- OH-terminated bixbyite Y2O3(111) with a bridging OH density of 3.1 nm⁻², surface Y atom (bonded to 5 O, and to 2 O of the adsorbate; 1.4 Å below the adsorbate-free surface's top heavy atom) beside reacted acetylacetone (enol) (split into C5H7O2 (on Y) and H (on O)), θ = 0.52 nm⁻²: r2SCAN ΔSCF on r2SCAN+rVV10 geometries (remark: its lab check passed, but had no case like this; other products may be lower; less sure for a transition metal in a compound) ΔBE(Y 3d5/2) vs. the substrate peak 0.66 eV, initial-state Y 3d5/2 chemical shift referenced to the substrate signal 0.63 eV, Y 3d5/2 XPS shift due to final-state effects, measured from the substrate's own peak 0.03 eV